{"formula": "Ni3Se2(10-11) on top of NdB6(111)", "xc": "r2SCAN+rVV10", "work of separation [J m-2]": 1.24, "minimum interfacial distance [Å]": 2.04, "work function of Ni3Se2 minus that of NdB6 [eV]": 0.48}
{"formula": "B-terminated TiB2(0001)–Sb(0001) interface", "xc": "r2SCAN+rVV10", "work of separation [J m-2]": 1.48, "equilibrium contact angle [°]": 0, "metal–substrate distance [Å]": 2.19}
{"formula": "MnAl(001) on top of cubic CdS(100)", "xc": "r2SCAN+rVV10", "remark": "this method failed a lab check: work of separation", "work of separation [J m-2]": 2.07}
{"formula": "ZnGa2S4(100) on top of AlSb(110)", "xc": "r2SCAN+rVV10", "work of separation [J m-2]": 0.57, "minimum interfacial distance [Å]": 2.24, "interfacial dipole shift [eV]": 1.30}
{"formula": "TaSb2(10-1) on top of V3Si(100)", "xc": "r2SCAN+rVV10", "work of separation [J m-2]": 2.29, "minimum interfacial distance [Å]": 2.59, "work function of TaSb2 minus that of V3Si [eV]": 1.10}
{"formula": "Zr(0001) on top of ZrSiSe(001)", "xc": "r2SCAN+rVV10", "work of separation [J m-2]": 2.20, "minimum interfacial distance [Å]": 2.55, "work function of Zr minus that of ZrSiSe [eV]": -0.52}
{"formula": "Nb5B6(010) on top of cubic GaN(100)", "xc": "r2SCAN+rVV10", "remark": "this method failed a lab check: work of separation", "work of separation [J m-2]": 5.57}
{"formula": "Y2O3(110) on top of cubic HfO2(110)", "xc": "r2SCAN+rVV10", "work of separation [J m-2]": 3.32, "minimum interfacial distance [Å]": 2.08, "interfacial dipole shift [eV]": -1.29}
{"formula": "Zn(0001) on C(001) (diamond structure)", "xc": "r2SCAN+rVV10", "remark": "this method failed its lab check", "work of separation [J m-2]": 1.91, "W_ad (capped at 2γ_metal) [J m-2]": 1.15, "equilibrium contact angle [°]": 0}
{"formula": "Nb5Te4(100) on top of InGaSb2(112) [zincblende (110)]", "xc": "r2SCAN+rVV10", "remark": "this method failed a lab check: work of separation", "work of separation [J m-2]": 0.35}
{"formula": "YN(100) on top of Ca4Bi2O(001)", "xc": "r2SCAN+rVV10", "work of separation [J m-2]": 0.89, "minimum interfacial distance [Å]": 2.49, "interfacial dipole shift [eV]": -1.04}
{"formula": "Ti-terminated Ti2SC(0001)–Co(0001) interface", "xc": "r2SCAN+rVV10", "work of separation [J m-2]": 4.61, "W_ad (capped at 2γ_metal) [J m-2]": 4.61, "equilibrium contact angle [°]": 36, "metal–substrate distance [Å]": 2.23}